With HSE, we obtain for a vacancy of O next to interstitial H in HfZrO4 [Pc] (on the O site with 1 Hf + 2 Zr neighbours at a mean 2.11 Å, net spin 0 μB at charge -1 and 1 μB at charge -2, in a metastable form at charge -1) a trap level Et − Ev (-/2-) of 5.06 eV and a trap depth Ec − Et (-/2-) of 0.56 eV. Calculations on an ordered monolayer of the thiol C6HF5S (R-SH → RS* + ½ H2, R = pentafluorophenyl) on adsorbate-free TiN(100) with r²SCAN+rVV10 on rev-vdW-DF2 geometries (remark: not checked against measurements; a small difference, which magnifies errors) yield a differential reaction energy per molecule from 2.80 to 3.20 molecules/nm² (negative = favorable) of -1.5 eV and a differential reaction energy per molecule from 3.20 to 3.74 molecules/nm² (negative = favorable) of -1.9 eV. Calculations on the gas-phase protolysis Pt(CH3)(NH2)2Cp + NH3 → Pt(NH2)3Cp + CH4 with ωB97X-D3(BJ) (remark: a ground state's spin is unsure) yield an interatomic distance R(Pt-N) of the newly created bond in the first product of 2.03 Å, a first-product Mayer bond order for the newly created Pt–N bond of 0.90 and a partial atomic charge (Hirshfeld) on Pt in product 1 of 0.58 e. Calculations on CH3 adsorbed on Al-terminated Al3Ta(110) precovered with 8.6 Cl per nm² (1.4 nm² cell) with optB88-vdW//rev-vdW-DF2 (remark: the same calculation in rev-vdW-DF2 missed its lab check on clean surfaces; the surface itself rearranges; the layer rearranges into a lower form than its reference; may include a further rebuilding of the surface) yield a chemisorption or physisorption energy (negative if bound) of -1.20 eV and an adsorption energy relative to that on the clean surface (positive = destabilized) of 0.94 eV. Calculations on substitutional Nb on the Rh site 0.8 Å below the Si-terminated (011) surface of MnP-type RhSi (axes b < a < c) with rev-vdW-DF2 (remark: this method missed its lab check on pure metals) yield a formation energy of substitutional Nb on the Rh site (referenced to the elemental solids) of 1.98 eV and a seg. energy (ref. like site at depth 3.3 Å, negative favors this site) of 0.32 eV. Calculations on an N atom (bonded to 2 C and Sn; one of 2 alike) of intact adsorbed Sn(NMe2)4 on dehydrated amorphous SiO2 with strained, exposed Si sites and 1.4 free OH/nm² (coverage 0.69 per nm²) with HSE06 ΔSCF on r²SCAN+rVV10 geometries (remark: its lab check passed, but had no case like this; one small patch, and a learned potential made the glass; the surface is metastable, as it has a lower form) yield a N 1s core ionization energy (relative to the vacuum level of the surface with no adsorbate, calibrated using one experimental peak) of 404.41 eV. With r²SCAN, we obtain for a W(Al) center in wurtzite AlN [P63mc] (net spin 1 μB at charge +2 and 2 μB at charge +1) a mass-weighted displacement ΔQ between charge states +2 and +1 of 1.41 amu^½ Å and a max. atomic displacement, +2/+1 of 0.09 Å. Calculations on Ga on Mg's site next to Ga on Mg's site in MgO [Fm-3m] (charge +1, spin 1/2, about C2v symmetry, nucleus: Ga with 6 O at 2.07 to 2.27 Å, part of the defect and with the most spin) with HSE (remark: this charge is never the stable one; the isotropic part lacks core polarization) yield an isotropic hf interaction constant a of ⁶⁹Ga of 7698 MHz and a ⁶⁹Ga anisotropic hyperfine parameter b (A∥ = a + 2b) of 5.89 MHz. Calculations on the recoil ejection of HfCl2 from the surface of reconstructed clean monoclinic HfO2(001) in which each replaced O then gave way to 2 Cl, at 2.8 per nm² (kick along the outward normal to the group HfCl2 as a whole with ligands that it shared with its neighbours, which has 3 Hf-O and 2 Cl-Hf bonds to the surface and whose Hf lies 2.27 Å below the highest atom, 1.06 nm² cell at 0 K) with PBEsol on r²SCAN geometries (remark: not checked against measurements) yield an unrelaxed removal energy of neutral HfCl2 (all atoms fixed) of 15.08 eV. Calculations on the (Ca(Ga)–V(Ga)) defect complex in beta-Ga2O3 (on the Ga site with 4 O neighbours at a mean 1.84 Å and the Ga site with 6 O neighbours at a mean 2.00 Å, net spin 2 μB at charge +2 and 1 μB at charge +1, in a metastable form at charge +2 and +1) with HSE (remark: one charge is never the lowest (negative U); the same atoms are lower as another defect; may be a broken-symmetry spin state; such energies were too low in their lab check) yield a vertical emission energy for radiative electron capture at charge state +2 of 2.64 eV. Calculations on the (V(B)–H(i)) defect complex in c-BN (charge -1, spin 1/2, about Cs symmetry, nucleus: N with 4 B at 1.56 to 1.58 Å, 2.43 Å from the atom with the most spin, mean of 2 alike) with HSE yield a p contribution to the site's PAW-sphere spin magnetisation of 0.034 electrons. With HSE, we obtain for an O vacancy with added H near the interface of monoclinic HfO2(001) on amorphous SiO2 (0.8 Å into the monoclinic HfO2 from interface 2) (remark: one site in one model) a net spin moment of the cell at charge 0 of 1 μ_B, a minimum bond length at the H atom (H–Hf bond), charge state 0 of 1.945 Å, an intrinsic atomic orbital (IAO) partial charge of H in charge state 0 of -0.32 e and a largest local magnetic moment by Hirshfeld analysis, on Hf, charge state 0 of 0.50 μ_B. Calculations on Cl trapped at a vacancy of Si in Mo3Si [Pm-3n] (Cl next to 12 Mo, including the vacancy's formation, Cl taken from HCl with release of H2, removed Si referred to the pure element) with r²SCAN (remark: not checked against measurements) yield an E_sol (no ZPE) of 6.11 eV and a ZPE-corrected solution energy of 6.09 eV. With rev-vdW-DF2, we obtain for SiHI3* dissociation to SiI3* + H* over the hexagonal MoSi2(10-11) surface with Si termination (remark: the saddle is mainly another motion than the bond's breaking; further bonds break past the saddle) a Si-H separation at the saddle point for the dissociating bond of 1.59 Å, a ν‡ (magnitude of the imaginary frequency, fixed slab) of 153 cm⁻¹, a net QTAIM charge on the adsorbate in the transition state of -0.13 e and a zero-point energy correction to the forward activation energy of -0.07 eV. Calculations on the gas-phase formation of RuH3Cl and HCl from RuH2Cl2 and H2 by protonolysis with ωB97X-D3(BJ) (remark: a species has a lower, rearranged form; a species is a high-lying singlet, not what would really form) yield a molar reaction entropy ΔrS at T = 298 K and p = 1 bar of 18.8 J/(mol K) and a zero-point energy correction to the reaction enthalpy of 7.9 kJ mol⁻¹. Calculations on the ligand transfer O* + SF4 → O-SF3* + F*, which hands F to a top Sc atom (originally bonded to 5 O) on clean Sc2O3(111) slab with the bixbyite structure (1.67 nm² cell) with rev-vdW-DF2//r²SCAN+rVV10 (remark: not checked against measurements; the ligand ends on another atom) yield a ΔE_rxn (separated reactants → product) of -1.65 eV and a reaction energy relative to the separated reactants, at the most favorable site found of -2.40 eV.